DFT results

- Ga2 Mn1 S3 Se1 (space group P1, triclinic): r2SCAN meta-GGA elastic tensor component C44 35.3 GPa, elastic tensor component C55 35.5 GPa, elastic tensor component C66 29.9 GPa, elastic tensor component C14 0.7 GPa, elastic tensor component C15 -2.5 GPa, elastic tensor component C16 3.8 GPa